Calculated properties

A surface W atom (bonded to 10 W, and to C of the adsorbate; 0.1 Å above the adsorbate-free surface's top heavy atom) beside intact adsorbed pyridine on pristine tungsten (110) substrate (θ = 0.88 nm⁻²) was studied in r2SCAN on r2SCAN+rVV10 geometries, where its initial-state Bader charge of W (no core hole) equals 0.32 e and its Bader charge of W with the core hole (hole charge included) equals -0.27 e.